First-principles data

compound; symmetry; system; theory; result
Na3AgIn2; Fd-3m; Pb substituting for In, 1 in 8; DFT (PBEsol); "a-axis lattice constant 13.59 Å; average of the 12 shortest interatomic distances from the doping site 3.202 Å; volumetric strain based on volume per atom 1.303 %"
germanium disulfide; No. 154; (0001) facet, 9.2 Å slab; DFT-LDA; ionization potential (IP) 6.77 eV